Simulation summary

crystal, method, remark, result
cubic ZnS(110) grown on monoclinic Nb2O5(100), r²SCAN+rVV10, -, ideal work of separation 0.447 J m⁻²; shortest distance across the interface 1.99 Å; interface dipole barrier 0.209 eV
Pm-3m YPd3(111) on P-3m1 ZrS2(0001), r²SCAN+rVV10, this method failed a lab check: work of separation, ideal work of separation 1.43 J m⁻²
"P63/mmc InGaO3(0001) on Fm-3m SrTe(100), fit 2", r²SCAN+rVV10, -, ideal work of separation 0.502 J m⁻²; shortest distance across the interface 2.51 Å; interface dipole barrier 1.48 eV
hexagonal Ti2AlC(0001) grown on cubic LaB6(111), r²SCAN+rVV10, -, ideal work of separation 3.85 J m⁻²; shortest distance across the interface 2.40 Å; contact potential V_c 0.833 eV
R-3 MgPSe3(0001) on Fm-3m Li2Te(110), r²SCAN+rVV10, -, ideal work of separation 0.173 J m⁻²; shortest distance across the interface 3.17 Å; interface dipole barrier -0.200 eV
"WC-type MoP(0001) grown on cubic Fe(110), coincidence cell 2", r²SCAN+rVV10, -, ideal work of separation 5.13 J m⁻²; shortest distance across the interface 2.42 Å; contact potential V_c -0.802 eV
benitoite-type BaTiSi3O9(0001) grown on orthorhombic BaPdS2(010), r²SCAN+rVV10, -, ideal work of separation 1.05 J m⁻²; shortest distance across the interface 2.19 Å; interface dipole barrier 1.78 eV
trigonal Sc2C(0001) grown on rhombohedral RbLuO2(0001), r²SCAN+rVV10, this method failed a lab check: work of separation, ideal work of separation 0.260 J m⁻²
B-type pentoxide-structured Ta2O5(111)/Pd(111) interface, r²SCAN+rVV10, this method failed a lab check: a work of adhesion's change between two substrates, ideal work of separation 1.07 J m⁻²; adhesion work (no more than twice the surface energy of the metal) 1.07 J m⁻²; angle of contact 116 degrees
"orthorhombic MgTi2O5(001) grown on rhombohedral Al2O3(01-12), coincidence cell 2", r²SCAN+rVV10, -, ideal work of separation 1.79 J m⁻²; shortest distance across the interface 1.88 Å; interface dipole barrier -1.72 eV
half-Heusler LiZnP(110) grown on orthorhombic Ca3AsN(100), r²SCAN+rVV10, -, ideal work of separation 1.23 J m⁻²; shortest distance across the interface 1.99 Å; interface dipole barrier 1.92 eV
C2/m TaSb2(10-1) on Pm-3m ZrRh3(111), r²SCAN+rVV10, -, ideal work of separation 2.61 J m⁻²; shortest distance across the interface 2.50 Å; contact potential V_c 0.361 eV
hexagonal Pt2B(0001) grown on orthorhombic Si2N2O(010), r²SCAN+rVV10, this method failed a lab check: work of separation, ideal work of separation 2.46 J m⁻²
cubic ZrO2(110) grown on orthorhombic Sr3GeO(100), r²SCAN+rVV10, -, ideal work of separation 1.20 J m⁻²; shortest distance across the interface 2.31 Å; interface dipole barrier -0.0257 eV
anti-Ruddlesden–Popper Ca4Bi2O(001) grown on cubic BaSnO3(100), r²SCAN+rVV10, -, ideal work of separation 1.54 J m⁻²; shortest distance across the interface 2.36 Å; interface dipole barrier 0.587 eV
tetragonal Sn(101) grown on orthorhombic Hf3AlN(010), r²SCAN+rVV10, -, ideal work of separation 3.25 J m⁻²; shortest distance across the interface 2.96 Å; contact potential V_c -0.241 eV
cubic LaRh2(111) grown on hexagonal MoS2(0001), r²SCAN+rVV10, this method failed a lab check: work of separation, ideal work of separation 1.74 J m⁻²
P63/mmc Re(0001) on R-3m GeSb2Te4(0001), r²SCAN+rVV10, this method failed a lab check: work of separation, ideal work of separation 1.63 J m⁻²
P63/mmc GaS(0001) on P63/mmc MoSe2(0001), r²SCAN+rVV10, -, ideal work of separation 0.249 J m⁻²; shortest distance across the interface 3.54 Å; interface dipole barrier -0.0343 eV
"Fm-3m K2O(110) on P42/mnm MgF2(110), fit 2", r²SCAN+rVV10, -, ideal work of separation 1.20 J m⁻²; shortest distance across the interface 1.99 Å; interface dipole barrier -4.16 eV
CsCl-type NdHg(100) grown on orthorhombic SrBi2Ta2O9(100), r²SCAN+rVV10, this method failed a lab check: work of separation, ideal work of separation 3.87 J m⁻²
body-centered tetragonal In(110) grown on orthorhombic Y3Ge4(001), r²SCAN+rVV10, -, ideal work of separation 1.48 J m⁻²; shortest distance across the interface 2.77 Å; contact potential V_c 1.13 eV
"D03 Fe3Si(111) grown on rhombohedral NaYS2(0001), coincidence cell 2", r²SCAN+rVV10, this method failed a lab check: work of separation, ideal work of separation 1.19 J m⁻²
F-43m ThNiSn(110) on P42/mnm TiO2(110), r²SCAN+rVV10, -, ideal work of separation 1.80 J m⁻²; shortest distance across the interface 2.23 Å; interface dipole barrier -1.47 eV
orthorhombic Cs2P3(111) grown on hexagonal BeO(10-10), r²SCAN+rVV10, -, ideal work of separation 0.446 J m⁻²; shortest distance across the interface 2.44 Å; interface dipole barrier -0.894 eV
"hexagonal V2AlC(0001) grown on hexagonal MoN(10-11), coincidence cell 2", r²SCAN+rVV10, -, ideal work of separation 5.01 J m⁻²; shortest distance across the interface 2.05 Å; contact potential V_c 1.05 eV
ilmenite-type CaSnO3(01-12) grown on fluorite CaF2(110), r²SCAN+rVV10, -, ideal work of separation 1.09 J m⁻²; shortest distance across the interface 2.06 Å; interface dipole barrier 0.708 eV
"cubic LaS(100) grown on fcc Cu(111), coincidence cell 2", r²SCAN+rVV10, -, ideal work of separation 1.76 J m⁻²; shortest distance across the interface 2.79 Å; contact potential V_c -2.86 eV
orthorhombic LaYO3(001) grown on cubic ScNiSb(110), r²SCAN+rVV10, -, ideal work of separation 2.13 J m⁻²; shortest distance across the interface 1.95 Å; interface dipole barrier -1.25 eV
"cubic K2Se(110) grown on cubic BaO(100), coincidence cell 2", r²SCAN+rVV10, -, ideal work of separation 0.373 J m⁻²; shortest distance across the interface 2.89 Å; interface dipole barrier 0.380 eV
cubic RuAl(110) grown on trigonal SrMg2As2(10-11), r²SCAN+rVV10, this method failed a lab check: work of separation, ideal work of separation 1.51 J m⁻²
"hexagonal CdSe(10-10) grown on cubic GeTe(100), coincidence cell 2", r²SCAN+rVV10, -, ideal work of separation 0.397 J m⁻²; shortest distance across the interface 2.51 Å; interface dipole barrier 0.283 eV